{"formula": "substrate-free HfO₂ film 4 cation layers thick, cut parallel to the (110) plane of the monoclinic P21/c crystal", "case": "pristine surface", "xc": "HSE06 on r2SCAN+rVV10 geometries", "remark": "not checked against measurements; the k-mesh can miss a band edge", "mean ionization potential (IP) of the top and bottom surfaces [eV]": 6.92, "electron affinity averaged over both surfaces [eV]": 1.65, "calculated VBM–CBM gap (counting any surface states) [eV]": 5.27}
{"formula": "a free-standing (111) film of 5 cation layers cut from monoclinic (P21/c) ZrO2", "case": "with 4 × (O replaced by NH) on each face per 49 Å² cell", "xc": "one-shot HSE06 on r2SCAN+rVV10 orbitals and geometries", "remark": "this method missed its lab check; sensitive to the arrangement of H; the k-mesh can miss a band edge", "bulk-referenced ionization potential (average of the two surfaces) [eV]": 6.33}